DFT results

In₂AlSe₄ [P4̄2c]
functional: GGA-PBEsol
DOS near EF (about ±0.4 eV): 0.337 states/eV per atom
energy relative to the I4̄2m ordering: 26.64 meV atom⁻¹

Al₇NSb₆ [I4̄m2]
functional: HSE
computed min. direct gap: 1.024 eV

C₅Cl₃MnO₅Sn [P2₁/c], (001) plane strained biaxially by +2%, remaining dimensions unchanged
functional: rVV10
me*: 1.86 m_0

Cu₃AsSeS₃ [Amm2]
functional: vdW-DF2
remark: doubtful: it includes the strain energy of another functional's geometry
energy relative to the Cm ordering: 1.317 meV atom⁻¹

η-AuSn4 [Ccce], +2% biaxial strain in the (001) plane
functional: GGA-PBEsol
DOS near EF (about ±0.2 eV): 0.471 states/eV per atom
strain energy per atom: 5.308 meV atom⁻¹
average in-plane stress (tensile positive): 1.621 GPa

HoTeH [P6̄m2]
functional: PET-OMat-S (machine-learned potential)
remark: not the ground state
volume per atom: 19.2 Å^3/atom

NaBaCdSb [P4₂/mmc]
functional: GGA-PBEsol
computed electronic band gap: 0.00 eV

TiTaIrRu₅ [Pmm2]
functional: PET-OMat-S (machine-learned potential)
enthalpy of formation: -0.27 eV atom⁻¹